Calculated properties

1. CH₃C on Mo(111), 1.2 nm² of surface per periodic cell: RPBE//rev-vdW-DF2 E_f per adsorbate at 8.3 nm⁻² (average, referenced to CH₄(g) and H₂(g)) 2.32 eV
2. layer of atomically adsorbed fluorine on the (131) face of C54 TiSi₂ terminated by Si and Ti (indexed with a < b < c), 1.11 nm² of surface per periodic cell: r2SCAN+rVV10//rev-vdW-DF2 (remark: not checked against measurements; the surface itself rearranges; lies above a mixture of thinner and denser layers in rev-vdW-DF2) average formation energy per adsorbate with respect to F₂ gas, 14.5 adsorbates/nm² -4.02 eV
3. (CH₃)₃CN adlayer on the Si-terminated MoSi₂(112) surface (tetragonal phase), 1.65 nm² of surface per periodic cell: optB88-vdW//rev-vdW-DF2 (remark: not checked against measurements; the surface itself rearranges; at best metastable in rev-vdW-DF2; a forced packing, past saturation) average formation energy per adsorbate at a coverage of 4.8 nm⁻², relative to gas-phase CH₄, NH₃ and H₂ 2.90 eV
4. Ir(111) surface with adsorbed single Ir atoms, 1.03 nm² of surface per periodic cell: r2SCAN+rVV10//rev-vdW-DF2 (remark: not checked against measurements) mean formation energy per adsorbate under Ir-rich conditions (μ_Ir of the bulk solid) at 1.0 nm⁻² 1.93 eV, mean formation energy per adsorbate under Ir-rich conditions (μ_Ir of the bulk solid) at 15.5 nm⁻² -0.01 eV
5. an adlayer of atomic B on Ru(10-15), 1.35 nm² cell: rev-vdW-DF2 (remark: the surface itself rearranges; may be far too high, as forms that rebuild the surface were set aside) E_f per adsorbate at 17.7 nm⁻² (average, referenced to BH₃(g) and H₂(g)) -1.50 eV, E_f per adsorbate at 20.7 nm⁻² (average, referenced to BH₃(g) and H₂(g)) -1.45 eV